monoclinic HfO2, barium atom occupying a hafnium lattice site adjacent to a strontium atom occupying a hafnium lattice site, charge -2, on the O site with 3 Hf at 2.04 to 2.14 Å, atom: Sr with 7 O at 2.27 to 2.88 Å, part of the defect by r2SCAN => net Bader charge on Sr in the ground state 1.57 e
HfZrO4 in Pc, strontium atom occupying a hafnium lattice site adjacent to the oxygen vacancy, polar orthorhombic phase, Hf and Zr in alternate (001) planes, charge 0, on the O site with 2 Hf at 2.04 to 2.13 Å and 1 Zr at 2.17 Å, atom: Sr with 7 O at 2.32 to 2.81 Å, part of the defect by r2SCAN => net Bader charge on Sr in the ground state 1.59 e